Simulation summary

With DFT (PBE), we obtain for TiVSi2 [Pmmm, No. 47] an E_form of -0.41 eV per atom. With DFT (PBEsol), we obtain for CrMo3N4 [C2/m, No. 12] (pressurized to 10 GPa) (remark: doubtful) a largest atomic spin magnetic moment of 0.703 μ_B.